DFT results

[PBEsol] MoSi2C3 [P3m1]: near-Fermi-level density of states (DOS, window half-width ≈ 0.2 eV) = 0.242 states/eV per atom, arithmetic mean of the Voigt and Reuss shear moduli = 125.3 GPa, VRH-averaged elastic modulus E = 317.0 GPa, C11 = 426.7 GPa, C12 = 133.0 GPa, C13 = 107.0 GPa
[r2SCAN] BaSi [Cmcm]: near-Fermi-level density of states (DOS, window half-width ≈ 0.2 eV) = 0.230 states/eV per atom, average band velocity magnitude at E_F = 3.110 10⁵ m/s, directionally averaged bare plasma frequency = 1.619 eV, orientation-averaged ρλ product = 80.84 10⁻¹⁶ Ω m²
[PBEsol] NaYSe2 [R-3m]: arithmetic mean of the Voigt and Reuss shear moduli = 26.55 GPa, VRH-averaged elastic modulus E = 65.64 GPa, C11 = 92.03 GPa, C12 = 24.36 GPa, C13 = 22.72 GPa
[PBEsol] Ti2Cd [I4/mmm], on the lattice of Ti2Pd: basal-plane resistivity scaling figure of merit (ρ_0λ) = 9.389 10⁻¹⁶ Ω m², ρλ along the c-axis = 16.17 10⁻¹⁶ Ω m²